Computed values

Formula  Space group  Theory  Result  experiment
MoW2S6  P3m1, no. 156  HSE06 + spin-orbit coupling  σaa/τ at zero doping and T = 900 K 0.0019 ×10¹⁸ per Ω m s  -
Sc3Se2S  Immm, no. 71  DFT (r2SCAN)  relative change in cell parameter a (%) for a relative volume change of 1% 0.37; axial strain εb (%) at a volume strain of 1% 0.28; percentage lattice strain Δc/c at 1% volume dilatation 0.34  -
PtSnO4  I41md  DFT (r2SCAN)  maximum thickness-shear-mode (TSM) coupling coefficient k² 0.0 %; largest thin-film piezoelectric coefficient e31,f 0.12 C/m2; maximum thin-film energy harvesting figure of merit 0.16 GPa  -
antifluorite magnesium silicide  -  DFT (r2SCAN)  ⟨ε_static⟩ 19.7; mean polar optical phonon energy 44 meV; average phonon energy 29 meV  static permittivity = 20